DFT results

| formula | case | theory | remark | log10 of the uptake rate ratio of W(110) to SiO2 at 250 °C | log10 of the uptake rate ratio of W(110) to SiO2 at 350 °C |
|---|---|---|---|---|---|
| clean W(110) surface versus an a-SiO2 surface with 4.1 OH groups per nm² | initial uptake of Hf(NO3)4 after the inhibitor acetylacetone (enol) (100 Pa; a layer with a one-molecule gap in each cell wherever it stays), precursor supplied at 10 Pa | transition-state theory on optB88-vdW//r2SCAN+rVV10 (no better than guessing on published processes) | r2SCAN+rVV10 missed its lab check on sticking probabilities; first steps on ideal surfaces, not a film's selectivity; one patch of a glass that a learned potential made; the slab has a lower form; this approach missed its lab check on selectivity; uptake on W(110) may be too high | 2.4 | 3.0 |